{"compound": "monoclinic ZrO2", "space_group": "P21/c", "system": "complex formed by an O monovacancy and a C atom occupying an O lattice site (V_O–C_O), charge -1, spin 1/2, on the O site with 4 Zr at a mean 2.21 Å and the O site with 3 Zr at a mean 2.09 Å, about C1 symmetry, nucleus: Zr with 6 O at 2.10 to 2.30 Å and 1 C at 2.19 Å, 6.19 Å from the atom with the most spin", "method": "r2SCAN on HSE06 geometries", "remark": "hardly checked against measurements for such a metal; the orbital term is left out, and may be large; the isotropic part lacks core polarization; in a test radical the isotropic part was over 25% off the all-electron value", "⁹¹Zr anisotropic hyperfine coupling constant b (A∥ = a + 2b) [MHz]": -1.40}